NaBaPO4 in P-3m1 by HSE06 hybrid DFT -> E_form -2.68 eV atom⁻¹
CsSCN in Pnma by r²SCAN+rVV10 -> E_form -0.58 eV atom⁻¹ [measured: formation enthalpy = -50 kcal/mol (298 K, thiocyanate)]
Mg2BeP2 in P3m1 by LAK -> E_form -0.56 eV atom⁻¹
HoCdIO6 in P-31c by DFT (PBE) -> E_form -1.38 eV atom⁻¹
Na2LaAuO3 in P4/mmm by r²SCAN+rVV10 -> E_form -2.06 eV atom⁻¹
NaAgPb2F6 in R3 by r2SCAN meta-GGA -> E_form -2.33 eV atom⁻¹
Sr3Sc4O9 in R3 by DFT (PBE) -> E_form -3.24 eV atom⁻¹
β-K2CO3 in C2/c by DFT (PBE) -> E_form -1.77 eV atom⁻¹ [measured: K2CO3 (P21/c): formation enthalpy = -1150.2 kJ/mol (powder, 298.15 K, solution calorimetry)]